Simulation summary

r²SCAN+rVV10 run on ZnTe (F-43m), Ir on Zn's site finished: Bader charge on Ir for defect charge state q = +2 = -0.23 e, Bader charge on Ir for defect charge state q = -1 = -0.36 e, Bader charge on Ir for defect charge state q = -2 = -0.59 e
DFT (r2SCAN) run on hafnium dioxide (P4_2/nmc, No. 137), Ir substitutional on Hf (remark: this charge state isn't settled) finished: Bader charge on Ir for defect charge state q = +7 = 2.51 e, Bader charge on Ir for defect charge state q = +6 = 2.37 e, Bader charge on Ir for defect charge state q = +2 = 2.35 e, Bader charge on Ir for defect charge state q = +1 = 2.10 e, Bader charge on Ir for defect charge state q = 0 = 1.82 e, Bader charge on Ir for defect charge state q = -1 = 1.43 e
r²SCAN+rVV10 run on BiSbTe3 (P2/m, No. 10), Ir substitutional on Sb, ordered alloy finished: Bader charge on Ir for defect charge state q = 0 = -0.21 e
r²SCAN+rVV10 run on wurtzite cadmium selenide, Ir substitutional on Cd (remark: this charge state isn't settled) finished: Bader charge on Ir for defect charge state q = +1 = 0.31 e